Calculated properties

## HfTiSi2 (space group Pmn21), (010) surface, 13.3 Å film
DFT (PBE) results
density of states N(E) averaged over approximately E_F ± 0.2 eV: 0.492 states/eV per atom

## hcp Tc (space group P63/mmc)
DFT (PBEsol) results
density of states N(E) averaged over approximately E_F ± 0.2 eV: 1.007 states/eV per atom
average v_F: 5.340 10⁵ m/s

## CsCl-type AgCd, (110) facet, 7.0 Å film
DFT (LDA) results
remark: doubtful
density of states N(E) averaged over approximately E_F ± 0.2 eV: 0.371 states/eV per atom

## TaN (tantalum mononitride), slab cut parallel to the (10-10) plane, about 8 Å thick
DFT (PBEsol) results
density of states N(E) averaged over approximately E_F ± 0.2 eV: 0.386 states/eV per atom

## BeGePAs (space group R3m), (11-20) surface, 5.7 Å film
DFT (LDA) results
remark: doubtful
density of states N(E) averaged over approximately E_F ± 0.2 eV: 0.268 states/eV per atom

## CuBiOTe (space group P4/nmm)
PBEsol+D3 results
remark: doubtful
density of states N(E) averaged over approximately E_F ± 0.2 eV: 0.082 states/eV per atom

## NaCl-type indium monoselenide, (110) facet, 8.4 Å film
DFT (LDA) results
density of states N(E) averaged over approximately E_F ± 0.2 eV: 0.211 states/eV per atom

## C2Pb3Si (space group P3m1, trigonal), freestanding sheet, 1 layer
DFT (LDA) results
remark: doubtful
density of states N(E) averaged over approximately E_F ± 0.2 eV: 0.281 states/eV per atom

## Al3CoCu (space group P3m1, trigonal), (11-20) facet, 6.1 Å film
DFT (LDA) results
density of states N(E) averaged over approximately E_F ± 0.2 eV: 0.548 states/eV per atom

## Cu (copper) (space group Fm-3m, cubic), (001) facet, 10.7 Å film
DFT (PBEsol) results
remark: doubtful
density of states N(E) averaged over approximately E_F ± 0.2 eV: 0.333 states/eV per atom

## O4TiV (space group P-421m, tetragonal), (100) facet, 6.8 Å film
vdW-DF-cx results
remark: doubtful
density of states N(E) averaged over approximately E_F ± 0.2 eV: 0.292 states/eV per atom
degree of spin polarisation around E_F: 70.92 %

## Al2MnNi (space group P4/mmm, tetragonal), (110) facet, 5.9 Å film
DFT (PBE) results
density of states N(E) averaged over approximately E_F ± 0.2 eV: 0.794 states/eV per atom
degree of spin polarisation around E_F: -18.11 %
highest spin moment of any atom: 3.091 μB

## B2FeNi, slab cut parallel to the (010) plane, about 7 Å thick (on the ordered crystal's own axes)
DFT (PBEsol) results
density of states N(E) averaged over approximately E_F ± 0.2 eV: 0.592 states/eV per atom
degree of spin polarisation around E_F: -23.67 %
highest spin moment of any atom: 1.902 μB

## Al2CuNi (space group P4/mmm, tetragonal)
DFT (PBE) results
density of states N(E) averaged over approximately E_F ± 0.2 eV: 0.235 states/eV per atom

## VHfTaSe6 (space group R3), sheet, 1 layer
PBE+D3(BJ) results
remark: doubtful
density of states N(E) averaged over approximately E_F ± 0.2 eV: 0.448 states/eV per atom
highest spin moment of any atom: 1.511 μB

## ZnO (zinc(II) oxide), slab cut parallel to the (100) plane, about 11 Å thick, with Cu for the outermost Zn
DFT (r2SCAN) results
remark: doubtful: a missing or small moment may come from starting with too little spin, or none
density of states N(E) averaged over approximately E_F ± 0.2 eV: 0.275 states/eV per atom

## HfN3NbTi (space group I4mm, tetragonal), (110) facet, 8.7 Å film
RPBE results
density of states N(E) averaged over approximately E_F ± 0.2 eV: 0.395 states/eV per atom

## rock-salt HfN (space group Fm-3m), (001) surface, 9.1 Å film
WC+SOC results
density of states N(E) averaged over approximately E_F ± 0.2 eV: 0.417 states/eV per atom

## CNNb2 (space group Pmmn, orthorhombic)
DFT (PBE) results
density of states N(E) averaged over approximately E_F ± 0.2 eV: 0.413 states/eV per atom

## PtTe (space group R-3m), sheet, 2 layers
DFT (r2SCAN) results
density of states N(E) averaged over approximately E_F ± 0.2 eV: 0.443 states/eV per atom

## CsCl-type cobalt aluminide, (110) facet, 8.0 Å film
vdW-DF-cx results
density of states N(E) averaged over approximately E_F ± 0.2 eV: 0.710 states/eV per atom

## NiAl (nickel monoaluminide) (space group R-3m, rhombohedral), (10-10) facet, 5.5 Å film
DFT (PBEsol) results
density of states N(E) averaged over approximately E_F ± 0.2 eV: 0.733 states/eV per atom

## HfPtSi2 (space group Pmc21), (010) surface, 13.6 Å film
DFT (LDA) results
density of states N(E) averaged over approximately E_F ± 0.2 eV: 0.594 states/eV per atom

## γ-CuTi (space group P4/nmm, tetragonal)
DFT (PBEsol) results
density of states N(E) averaged over approximately E_F ± 0.2 eV: 0.625 states/eV per atom
average v_F: 3.790 10⁵ m/s

## AlCu (space group P4/mmm, tetragonal), (110) facet, 7.9 Å film
DFT (r2SCAN) results
density of states N(E) averaged over approximately E_F ± 0.2 eV: 0.431 states/eV per atom

## VW2Si6 (space group Immm), (010) surface, 7.8 Å film
DFT (PBEsol) results
density of states N(E) averaged over approximately E_F ± 0.2 eV: 0.757 states/eV per atom

## NbS2Se2W (space group Cm, monoclinic)
optB88-vdW results
density of states N(E) averaged over approximately E_F ± 0.2 eV: 0.516 states/eV per atom

## Mo4GaS8 (space group F-43m), (001) surface, 14.7 Å film
DFT (r2SCAN) results
density of states N(E) averaged over approximately E_F ± 0.2 eV: 0.245 states/eV per atom
degree of spin polarisation around E_F: -43.35 %
highest spin moment of any atom: 0.190 μB

## TiAl (titanium aluminide) (space group P-6m2, hexagonal), (11-20) facet, 10.1 Å film
DFT (PBEsol) results
density of states N(E) averaged over approximately E_F ± 0.2 eV: 0.849 states/eV per atom

## ordered Hf0.5Ti0.5Ge (space group Amm2, orthorhombic)
DFT (PBEsol) results
density of states N(E) averaged over approximately E_F ± 0.2 eV: 0.453 states/eV per atom
average v_F: 4.075 10⁵ m/s

## FeB-type hafnium monosilicide, (100) facet, 13.6 Å film
DFT (PBEsol) results
remark: doubtful: the k-mesh, or the interpolation on it, may be too coarse
density of states N(E) averaged over approximately E_F ± 0.2 eV: 0.472 states/eV per atom

## RbC8 (space group P6/mmm), (10-10) surface, 8.5 Å film
DFT (LDA) results
density of states N(E) averaged over approximately E_F ± 0.2 eV: 0.546 states/eV per atom